Task: estimate the r2SCAN result for an interstitial hydrogen atom paired with a substitutional phosphorus atom on the molybdenum site in cubic molybdenum (Mo) (Im-3m) (108-site supercell, 3.63 Å apart, sharing 1 host neighbour, H beside 4 Mo) (remark: not checked against measurements).
Answer: E_bind (> 0 attractive, < 0 repulsive) 0.020 eV

Q: What does ωB97M-V/SMD//B3LYP-D4 give for SiF3-OSi(OH)3 + H2O in water, first intermediate of Si-O bond hydrolysis (cluster model of SiO2) (no further explicit waters, etchant at 1 mol/L, associative path; at this point: adduct)?
A: The Si–O(leaving group) Wiberg bond index is 0.71, the net atomic charge of the silicon centre from intrinsic atomic orbitals is 2.07 e and the IAO atomic charge on the departing O atom is -1.03 e.

Task: estimate the PBEsol result for B diffusion along the Cu(111)/N-terminated WC-type TaN(0001) coincidence interface (matched at 4:3 surface cells, rotated by 30°, TaN strained by -0.6% and -0.6%) (remark: the same calculation in r2SCAN missed its lab check; an idealized interface).
Answer: segregation energy from the Cu lattice interior, most stable bulk site as reference (negative = stable segregation) -1.52 eV

Q: What does PBE0-D3(BJ) on r2SCAN+rVV10 geometries give for the reaction La-O + NH3 → La-NH2 + H-O of one molecule with one La-O bond in a-La2O3 (at one 3.6 Å bond picked for a low transition state and for a low product, with the attacked La bonded to 6 O, and the leaving O to 4 La at angles of 75°, 89°, 133° and 148° to the bond) (remark: a learned potential made the glass)?
A: The computed E_LUMO − E_HOMO at Γ for the starting cell without the molecule is 5.39 eV.

Q: What does HSE06-D3(BJ)//r2SCAN+rVV10 with a ωB97M-V cluster correction give for the etch step (*Ge)2(*GeH)Si(OH) + HF(g) + HF(g) → (*Ge)2(*GeH)SiF + HF(g) + H2O(g) (HF replacing OH, with a second HF as the proton's relay) on Si0.5Ge0.5(100), with OH on each dimer's Si and H on its Ge, on alternate sides of the row (at the Si that starts bonded to O at 1.66, Ge at 2.39, Ge at 2.39 and Ge at 2.46 Å, whose 1.66 Å bond breaks, 1.22 nm² cell) (remark: r2SCAN+rVV10 missed its lab check on barriers; one random arrangement of the alloy)?
A: The ΔE‡ relative to the adsorbed reactants is 1.09 eV and the largest forward energy span between any two states of the reaction profile, including desorption is 1.09 eV.

Task: estimate the PBEsol on HSE06 geometries result for a lanthanum–aluminum defect pair (LaZr–AlHf) in ordered Hf0.5Zr0.5O2 (Pc) (polar orthorhombic phase, Hf and Zr in alternate (001) planes, charge -1, spin 1/2, about C1 symmetry, nucleus: Zr with 7 O at 2.06 to 2.28 Å, 2.14 Å from the atom with the most spin) (remark: this charge is never the stable one; the isotropic part is numerically unsure by about 3 MHz; the isotropic part lacks core polarization).
Answer: ⁹¹Zr isotropic hyperfine coupling constant 9.40 MHz

Q: What does transition-state theory on r2SCAN+rVV10 give for the reaction Si-CH3 + CH3OH → Si-OCH3 + CH4 of one molecule with one Si-CH3 bond in porous low-k organosilicate glass (SiCOH) with two methyl groups per three Si atoms (simulated as Si27C18O45H54) (at one 1.83 Å bond picked as typical, with the attacked Si bonded to 3 O and 1 C, and the leaving C to 3 H and 1 Si at angles of 110°, 110° and 112° to the bond) (remark: not checked against measurements; the glass is a bond-switching model; may be several orders of magnitude too high; no tunnelling or back reaction)?
A: The log10 of the rate constant in s⁻¹ from the pre-reaction complex at 25 °C is -21.9 and the reaction rate per bond at 25 °C in equilibrium with a gas reservoir at 1 bar (log10 of the value in s⁻¹) is -22.0.

Task: estimate the r2SCAN result for GaP (F-43m) with Cd on 1.56% of the Ga sites (3.9×10²⁰ cm⁻³) (periodic array of neutral dopants, at the undoped r2SCAN lattice, no spin-orbit coupling) (remark: not checked against measurements).
Answer: Fermi level position below the valence band maximum 0.129 eV and E_CBM − E_F 1.921 eV

Q: What does r2SCAN+rVV10 give for a single Si adatom on Si(100)-(2×1), with one H on each dimer atom (remark: not checked against measurements; one such structure, met by chance)?
A: The adsorption energy from the free atom, once it has entered or rearranged the surface is -3.541 eV.

Task: estimate the DD-PBE0 result for an interstitial N2 molecule in amorphous In-Ga-Zn oxide (In:Ga:Zn = 1:4:1) (remark: a learned potential made the glass; not checked against measurements; a lower hop is often missed; one hop doesn't show how mobile it is; the sites that gave a value needn't be typical).
Answer: σ of the lowest single-hop migration energy E_m of N2 over void-adjacent sites (q = 0) 0.80 eV

Q: What does HSE06 give for an yttrium–yttrium defect pair (YZr–YZr) in zircon (ZrSiO4) (charge -1, spin 1/2, about Cs symmetry, nucleus: Si with 4 O at 1.58 to 1.68 Å, 1.68 Å from the atom with the most spin) (remark: the isotropic part lacks core polarization)?
A: The A_iso(²⁹Si) is 29.2 MHz and the anisotropic ²⁹Si hyperfine constant b (A∥ = a + 2b) is -1.09 MHz.

Q: What does HSE06 on r2SCAN geometries give for an O atom (bonded to 1 In and 2 Ga; 2.95 Å from the defect) at an O vacancy with one H 3.4 Å away (charge -1; as H on metal; the missing O was bonded to 1 Ga and 3 Zn; the metals nearest to the vacant site are Zn at 1.5 Å, Ga at 1.6 Å, Zn at 2.8 Å, Zn at 3.3 Å and Zn at 3.4 Å) in amorphous In-Ga-Zn oxide (In:Ga:Zn = 1:1:2) (remark: such values missed their lab check; a learned potential made the glass; metals trap two of the electrons, and in HSE06 such forms are almost never as stable as charge +1)?
A: The nuclear quadrupole coupling constant C_Q of ¹⁷O is 6.07 MHz.